DFT results

θ-TaN(0001), with a full layer of NH in the places of the next N versus amorphous HfO2 with 6.7 OH per nm², initial uptake of MoO2Cl2 with no inhibitor, precursor at 10 Pa; transition-state theory on optB88-vdW//r2SCAN+rVV10 (no better than guessing on published processes) (remark: r2SCAN+rVV10 missed its lab check on sticking probabilities; first steps on ideal surfaces, not a film's selectivity; one patch of a glass that a learned potential made; this approach missed its lab check on selectivity); log10 uptake-rate selectivity of NH-covered TaN over HfO₂ at 250 °C -6.7; log10 uptake-rate selectivity of NH-covered TaN over HfO₂ at 400 °C -6.2; log10 uptake-rate selectivity of NH-covered TaN over HfO₂ at 550 °C -5.7